Task: estimate the rev-vdW-DF2 result for the (100) surface of Ti2Pt (I4/mmm) (6.3 Å film).
Answer: density of electronic states g(E) within roughly 0.2 eV on either side of the Fermi level 1.140 states/eV per atom

Task: estimate the LDA result for a (11$\bar{2}$0)-oriented Ru$_{5}$Pt surface (P$\bar{6}$m2, No. 187) (4.1 Å thin film).
Answer: density of electronic states g(E) within roughly 0.2 eV on either side of the Fermi level 1.544 states/eV per atom

Q: What does PBEsol+SOC give for Mn4FePtNi4 (P4/m)?
A: The density of electronic states g(E) within roughly 0.2 eV on either side of the Fermi level is 0.798 states/eV per atom, the largest single-site spin moment (m$_{max}$) is 3.448 μB and the maximum on-site orbital magnetic moment (absolute value) is 0.065 μB.

Task: estimate the rMS-RPBEl result for the (11-20) surface of Ti4GaC2Se (P-6m2) (7.8 Å film).
Answer: density of electronic states g(E) within roughly 0.2 eV on either side of the Fermi level 0.624 states/eV per atom

Task: estimate the PBEsol result for Ta$_{2}$RuPt (I4/mmm, No. 139).
Answer: density of electronic states g(E) within roughly 0.2 eV on either side of the Fermi level 0.673 states/eV per atom, Fermi velocity averaged over the Fermi surface 5.697 10⁵ m/s, G$_{VRH}$ 94.98 GPa, Young's modulus (Voigt–Reuss–Hill average) 255.2 GPa, elastic constant C$_{11}$ 327.3 GPa and elastic constant C$_{12}$ 263.8 GPa

Task: estimate the mTASK result for a (101)-oriented CeNiSb$_{2}$ surface (P4/nmm, No. 129) (11.8 Å thin film).
Answer: density of electronic states g(E) within roughly 0.2 eV on either side of the Fermi level 1.168 states/eV per atom

Task: estimate the r2SCAN+D3(BJ) result for a (010)-oriented Sc$_{6}$Se$_{2}$S$_{3}$ surface (C2/m, No. 12) (11.0 Å thin film).
Answer: density of electronic states g(E) within roughly 0.2 eV on either side of the Fermi level 0.659 states/eV per atom

Task: estimate the PBEsol result for Ag$_{4}$Zn$_{3}$ (I4/mmm, No. 139).
Answer: density of electronic states g(E) within roughly 0.2 eV on either side of the Fermi level 0.259 states/eV per atom

Q: What does r2SCAN give for a (0001)-oriented Pt$_{2}$AgTe$_{3}$ surface (P$\bar{3}$m1, No. 164) (10.3 Å thin film)?
A: The density of electronic states g(E) within roughly 0.2 eV on either side of the Fermi level is 0.139 states/eV per atom.

Q: What does r2SCAN give for a (10$\bar{1}$0)-oriented MoCo$_{5}$ surface (P$\bar{6}$2m, No. 189) (15.1 Å thin film) (remark: doubtful)?
A: The density of electronic states g(E) within roughly 0.2 eV on either side of the Fermi level is 1.022 states/eV per atom, the spin polarization near the Fermi level is -34.30 % and the largest single-site spin moment (m$_{max}$) is 1.898 μB.

Q: What does MS-PBEl give for the (110) surface of NbWMo2 (F-43m) (6.7 Å film)?
A: The density of electronic states g(E) within roughly 0.2 eV on either side of the Fermi level is 1.068 states/eV per atom.

Task: estimate the r2SCAN+rVV10 result for BaNiGa$_{3}$ (I4mm, No. 107).
Answer: density of electronic states g(E) within roughly 0.2 eV on either side of the Fermi level 0.544 states/eV per atom

Q: What does v2-sregTM give for a (010) film of MoPt$_{5}$ (approximately 12 Å thick, with Au on the outermost Pt sites)?
A: The density of electronic states g(E) within roughly 0.2 eV on either side of the Fermi level is 0.698 states/eV per atom.

Q: What does BEEF-vdW give for a (10$\bar{1}$0)-oriented TaRuCo surface (P6$_{3}$/mmc, No. 194) (14.6 Å thin film)?
A: The density of electronic states g(E) within roughly 0.2 eV on either side of the Fermi level is 0.592 states/eV per atom, the spin polarization near the Fermi level is -6.38 % and the largest single-site spin moment (m$_{max}$) is 0.916 μB.

Q: What does r2SCAN give for Hf$_{3}$RuPd$_{2}$ (P4/mmm, No. 123)?
A: The density of electronic states g(E) within roughly 0.2 eV on either side of the Fermi level is 0.626 states/eV per atom.

Q: What does HSE06 give for the (10-10) surface of ZrCrGe (P-62m) (5.8 Å film)?
A: The density of electronic states g(E) within roughly 0.2 eV on either side of the Fermi level is 0.419 states/eV per atom, the spin polarization near the Fermi level is -21.09 % and the largest single-site spin moment (m$_{max}$) is 3.632 μB.

Task: estimate the rev-vdW-DF2 result for a (110)-oriented Ti$_{4}$MoIr$_{5}$ surface (P4/mmm, No. 123) (8.1 Å thin film).
Answer: density of electronic states g(E) within roughly 0.2 eV on either side of the Fermi level 0.911 states/eV per atom

Task: estimate the r2SCAN result for Mg$_{5}$Zn (P4/mmm, No. 123).
Answer: density of electronic states g(E) within roughly 0.2 eV on either side of the Fermi level 0.395 states/eV per atom

Task: estimate the PBEsol result for a (010) film of AuAg$_{4}$Sn (approximately 9 Å thick, indexed in the unit cell of the ordered structure).
Answer: density of electronic states g(E) within roughly 0.2 eV on either side of the Fermi level 0.355 states/eV per atom

Task: estimate the r2SCAN+SOC result for a (11$\bar{2}$0)-oriented BaAgSi surface (P6$_{3}$/mmc, No. 194) (6.6 Å thin film).
Answer: density of electronic states g(E) within roughly 0.2 eV on either side of the Fermi level 0.734 states/eV per atom

Task: estimate the v2-sregTM result for a (10$\bar{1}$0)-oriented YbCuBi surface (P6$_{3}$mc, No. 186) (11.9 Å thin film).
Answer: density of electronic states g(E) within roughly 0.2 eV on either side of the Fermi level 0.213 states/eV per atom

Q: What does WC give for a (100)-oriented CoNi$_{2}$Al$_{4}$ surface (C2/m, No. 12) (8.8 Å thin film)?
A: The density of electronic states g(E) within roughly 0.2 eV on either side of the Fermi level is 0.381 states/eV per atom.

Q: What does TM give for Fe2Co3Ni4 (C2/m)?
A: The density of electronic states g(E) within roughly 0.2 eV on either side of the Fermi level is 0.763 states/eV per atom, the spin polarization near the Fermi level is -59.54 % and the largest single-site spin moment (m$_{max}$) is 2.770 μB.

Q: What does r2SCAN give for a (11$\bar{2}$0)-oriented Ni$_{2}$AgCuAl$_{6}$ surface (P3m1, No. 156) (4.1 Å thin film)?
A: The density of electronic states g(E) within roughly 0.2 eV on either side of the Fermi level is 0.534 states/eV per atom.